DFT results

formula; case; method; remark; result
amorphous hydrogenated silicon carbide (a-SiC:H) containing 42 at.% hydrogen (Si40C44H60 model); reaction Si-CH3 + NH3 → Si-NH2 + CH4 of one molecule with one Si-CH3 bond, at the bond with the lowest transition state found; rev-vdW-DF2 on r²SCAN+rVV10 geometries; "barely checked against measurements; the glass is a bond-switching model; probably about 0.2 eV too low, to judge by coupled cluster on molecules"; transition-state energy above the molecule's lowest state beside the bond 1.87 eV
β-Ga2O3(010) without adsorbates; reaction SiMe3(NMe2) → SiMe3* + NMe2* (dissociative adsorption), 1.37 nm² cell; HSE06-D3(BJ)//r²SCAN+rVV10; r2SCAN+rVV10 missed its lab check on barriers; "Ea from the adsorbed state 0.65 eV; ETS relative to separated reactants -1.39 eV; barrier for the reverse reaction 2.14 eV"